{"formula": "Ta4Mn", "sg": "I4/m", "case": "(110) surface, 10.2 Å film", "xc": "r2SCAN+rVV10", "work function Φ [eV]": 4.3}